Calculated properties

DFT-r2SCAN gives Ba3Ir4Ga4 [I-43m] a Ga 4p electron count per atom (filled states) of 2.4 and an E<sub>F</sub>-referenced center of mass of the occupied Ga 4p partial DOS of -2.67 eV.
r²SCAN+U predicts that Ba<sub>3</sub>Fe<sub>2</sub>PtO<sub>9</sub> [P6<sub>3</sub>mc] has an O 2p electron count per atom (filled states) of 5.1 and an occupied O 2p band center relative to the valence band maximum of -2.74 eV.
DFT-r2SCAN gives LaRhTl [P-62m] a Tl 6s electron count per atom (filled states) of 1.3, an E<sub>F</sub>-referenced center of mass of the occupied Tl 6s partial DOS of -6.92 eV, a Tl 6p electron count per atom (filled states) of 1.8 and an E<sub>F</sub>-referenced center of mass of the occupied Tl 6p partial DOS of -2.18 eV.
r²SCAN+rVV10 predicts that Sr2PtAs3 [Fmmm] has a Pt 5d electron count per atom (filled states) of 9.2, an E<sub>F</sub>-referenced center of mass of the occupied Pt 5d partial DOS of -3.38 eV, an As 4s electron count per atom (filled states) of 1.7, an E<sub>F</sub>-referenced center of mass of the occupied As 4s partial DOS of -11.15 eV, an As 4p electron count per atom (filled states) of 3.9 and an E<sub>F</sub>-referenced center of mass of the occupied As 4p partial DOS of -3.25 eV.
DFT-r2SCAN gives TaCoCuGa [F-43m] a Ta 5d electron count per atom (filled states) of 4.2, an occupied Ta 5d band center relative to the valence band maximum of -2.94 eV, a Co 3d electron count per atom (filled states) of 7.9, an occupied Co 3d band center relative to the valence band maximum of -1.95 eV, a Cu 3d electron count per atom (filled states) of 9.6 and an occupied Cu 3d band center relative to the valence band maximum of -3.84 eV.
DFT-r2SCAN predicts that LaRh<sub>2</sub>Sn<sub>2</sub> [P4/nmm] has a Sn 5s electron count per atom (filled states) of 1.3, an E<sub>F</sub>-referenced center of mass of the occupied Sn 5s partial DOS of -7.88 eV, a Sn 5p electron count per atom (filled states) of 2.6 and an E<sub>F</sub>-referenced center of mass of the occupied Sn 5p partial DOS of -3.05 eV.
r²SCAN+rVV10 gives SrAs<sub>2</sub>Se<sub>4</sub> [P1] an As 4s electron count per atom (filled states) of 1.8, an occupied As 4s band center relative to the valence band maximum of -10.50 eV, an As 4p electron count per atom (filled states) of 2.9, a Se 4p electron count per atom (filled states) of 4.6 and an occupied Se 4p band center relative to the valence band maximum of -2.25 eV.
DFT-r2SCAN predicts that Zr<sub>3</sub>SnC [Cmcm] has a Zr 4d electron count per atom (filled states) of 3.0, an E<sub>F</sub>-referenced center of mass of the occupied Zr 4d partial DOS of -2.09 eV, a Sn 5s electron count per atom (filled states) of 1.3, an E<sub>F</sub>-referenced center of mass of the occupied Sn 5s partial DOS of -7.99 eV, a Sn 5p electron count per atom (filled states) of 3.0 and an E<sub>F</sub>-referenced center of mass of the occupied Sn 5p partial DOS of -2.71 eV.
r²SCAN+U gives Cs4CeF7 [C2/m] a Cs 5p electron count per atom (filled states) of 5.9, an occupied Cs 5p band center relative to the valence band maximum of -8.93 eV, a Ce 5d electron count per atom (filled states) of 1.0, an occupied Ce 5d band center relative to the valence band maximum of -5.93 eV, a Ce 4f electron count per atom (filled states) of 1.2 and an occupied Ce 4f band center relative to the valence band maximum of -0.47 eV.
r²SCAN+U predicts that Mg<sub>14</sub>ZnFeO<sub>16</sub> [Pmmm] has a Zn 3d electron count per atom (filled states) of 9.9, an occupied Zn 3d band center relative to the valence band maximum of -5.83 eV, a Fe 3d electron count per atom (filled states) of 6.2, an occupied Fe 3d band center relative to the valence band maximum of -3.37 eV, an O 2p electron count per atom (filled states) of 5.5 and an occupied O 2p band center relative to the valence band maximum of -3.83 eV.
r²SCAN+rVV10 gives K4La3NpTe8 [R-3m] a Np 5f electron count per atom (filled states) of 4.2, an occupied Np 5f band center relative to the valence band maximum of -0.56 eV, a Te 5s electron count per atom (filled states) of 1.7, an occupied Te 5s band center relative to the valence band maximum of -10.24 eV, a Te 5p electron count per atom (filled states) of 4.8 and an occupied Te 5p band center relative to the valence band maximum of -1.85 eV.
DFT-r2SCAN gives double perovskite Ba<sub>2</sub>LuIrO<sub>6</sub> a Ba 5p electron count per atom (filled states) of 5.9, an E<sub>F</sub>-referenced center of mass of the occupied Ba 5p partial DOS of -12.10 eV, a Lu 5d electron count per atom (filled states) of 1.4, an E<sub>F</sub>-referenced center of mass of the occupied Lu 5d partial DOS of -3.94 eV, a Lu 4f electron count per atom (filled states) of 14 and an E<sub>F</sub>-referenced center of mass of the occupied Lu 4f partial DOS of -3.13 eV.
r²SCAN+rVV10 gives C10H8N2O5 [Ima2] a C 2p electron count per atom (filled states) of 2.3, an occupied C 2p band center relative to the valence band maximum of -6.13 eV, a H 1s electron count per atom (filled states) of 0.5, an occupied H 1s band center relative to the valence band maximum of -7.70 eV, an O 2p electron count per atom (filled states) of 4.7 and an occupied O 2p band center relative to the valence band maximum of -4.53 eV.
DFT-r2SCAN predicts that Cu<sub>13</sub>Si<sub>2</sub> [P-1] has a Cu 3d electron count per atom (filled states) of 9.8, an E<sub>F</sub>-referenced center of mass of the occupied Cu 3d partial DOS of -3.36 eV, a Si 3p electron count per atom (filled states) of 3.4 and an E<sub>F</sub>-referenced center of mass of the occupied Si 3p partial DOS of -4.73 eV.
DFT-r2SCAN gives BaAgIn<sub>2</sub> [R-3m] a Ba 5p electron count per atom (filled states) of 6.0, an E<sub>F</sub>-referenced center of mass of the occupied Ba 5p partial DOS of -13.90 eV, an Ag 4d electron count per atom (filled states) of 9.8, an E<sub>F</sub>-referenced center of mass of the occupied Ag 4d partial DOS of -4.91 eV, an In 5s electron count per atom (filled states) of 1.4 and an E<sub>F</sub>-referenced center of mass of the occupied In 5s partial DOS of -5.04 eV.
DFT-r2SCAN gives YbNiGa [Pnma] a Ga 4s electron count per atom (filled states) of 1.1, an E<sub>F</sub>-referenced center of mass of the occupied Ga 4s partial DOS of -6.63 eV, a Ga 4p electron count per atom (filled states) of 2.2 and an E<sub>F</sub>-referenced center of mass of the occupied Ga 4p partial DOS of -2.56 eV.
DFT-r2SCAN gives Y2Ga5Al [I4/mmm] an Y 4d electron count per atom (filled states) of 2.5, an E<sub>F</sub>-referenced center of mass of the occupied Y 4d partial DOS of -2.64 eV, a Ga 4s electron count per atom (filled states) of 1.1, an E<sub>F</sub>-referenced center of mass of the occupied Ga 4s partial DOS of -6.16 eV, a Ga 4p electron count per atom (filled states) of 1.9 and an E<sub>F</sub>-referenced center of mass of the occupied Ga 4p partial DOS of -3.21 eV.
DFT-r2SCAN gives Zr<sub>3</sub>Ga [I4/mmm] a Zr 4d electron count per atom (filled states) of 3.1, an E<sub>F</sub>-referenced center of mass of the occupied Zr 4d partial DOS of -1.55 eV, a Ga 4s electron count per atom (filled states) of 1.2, an E<sub>F</sub>-referenced center of mass of the occupied Ga 4s partial DOS of -6.79 eV, a Ga 4p electron count per atom (filled states) of 2.5 and an E<sub>F</sub>-referenced center of mass of the occupied Ga 4p partial DOS of -2.39 eV.
DFT-r2SCAN predicts that La<sub>4</sub>Ni<sub>3</sub>Sn [Pmm2] has a La 5d electron count per atom (filled states) of 2.3, an E<sub>F</sub>-referenced center of mass of the occupied La 5d partial DOS of -1.74 eV, a La 4f electron count per atom (filled states) of 0.2, an E<sub>F</sub>-referenced center of mass of the occupied La 4f partial DOS of -1.48 eV, a Ni 3d electron count per atom (filled states) of 8.9 and an E<sub>F</sub>-referenced center of mass of the occupied Ni 3d partial DOS of -1.82 eV.
r²SCAN+rVV10 predicts that C10H10AgClN4O4S [P21212] has a N 2p electron count per atom (filled states) of 3.6, an occupied N 2p band center relative to the valence band maximum of -4.64 eV, a H 1s electron count per atom (filled states) of 0.7, an occupied H 1s band center relative to the valence band maximum of -6.11 eV, a S 3p electron count per atom (filled states) of 3.9 and an occupied S 3p band center relative to the valence band maximum of -2.16 eV.
DFT-r2SCAN gives La<sub>2</sub>PdCu<sub>4</sub>Ga<sub>3</sub> [P-4m2] a La 5d electron count per atom (filled states) of 2.1, an E<sub>F</sub>-referenced center of mass of the occupied La 5d partial DOS of -2.41 eV, a La 4f electron count per atom (filled states) of 0.2, an E<sub>F</sub>-referenced center of mass of the occupied La 4f partial DOS of -1.77 eV, a Pd 4d electron count per atom (filled states) of 9.3 and an E<sub>F</sub>-referenced center of mass of the occupied Pd 4d partial DOS of -3.03 eV.
DFT-r2SCAN predicts that Mg2ZrS4 [Cmcm] has a Zr 4d electron count per atom (filled states) of 2.5, a S 3p electron count per atom (filled states) of 5.1 and an occupied S 3p band center relative to the valence band maximum of -2.79 eV.
DFT-r2SCAN gives AcInO3 [Pnma] an In 5s electron count per atom (filled states) of 0.5, an occupied In 5s band center relative to the valence band maximum of -4.67 eV, an In 5p electron count per atom (filled states) of 0.7, an occupied In 5p band center relative to the valence band maximum of -2.67 eV, an Ac 6d electron count per atom (filled states) of 1.1 and an occupied Ac 6d band center relative to the valence band maximum of -2.12 eV.
r²SCAN+rVV10 gives Cs<sub>2</sub>MnNp<sub>2</sub>Se<sub>6</sub> [C2/m] a Cs 5p electron count per atom (filled states) of 6.0, an occupied Cs 5p band center relative to the valence band maximum of -8.59 eV, a Mn 3d electron count per atom (filled states) of 5.3, an occupied Mn 3d band center relative to the valence band maximum of -2.70 eV, a Np 6d electron count per atom (filled states) of 2.3 and a Np 5f electron count per atom (filled states) of 3.9.